Calculated properties

| formula | system | functional | remark | C_Q(¹¹⁵In) [MHz] |
|---|---|---|---|---|
| a-InGaZnO4 model prepared by cooling at 3 K/ps | In atom (bonded to 6 O; to 5 O without the defect; 3.26 Å from the defect) at interstitial H (charge -1; as a hydroxyl; nearest metals Zn at 2.4 Å, Ga at 2.5 Å, In at 2.6 Å, In at 2.7 Å and Zn at 3.0 Å) | LAK on r2SCAN geometries | such values missed their lab check, which had only other elements; a learned potential made the glass; it may ionize in a larger cell; metals trap two of the electrons, and in HSE06 such forms are almost never as stable as charge +1; includes a lasting rearrangement of the glass; the sign means little, as η is near 1 | 121 |